Computed values

Within DD-PBE0 on HSE06 geometries, interstitial O adjacent to interstitial O in alpha-quartz SiO2 (charge -1, spin 1/2, about C1 symmetry, nucleus: O with 1 O at 1.31 Å and 1 Si at 1.97 Å, part of the defect, 1.31 Å from the atom with the most spin) is found to have a ¹⁷O isotropic hyperfine coupling constant of -54.9 MHz, an anisotropic ¹⁷O hyperfine coupling constant b (A∥ = a + 2b) of -80.0 MHz, an eQV_zz/h at the ¹⁷O nucleus of -13.9 MHz and a N↑ − N↓ in the atom's Voronoi cell of 0.441 electrons.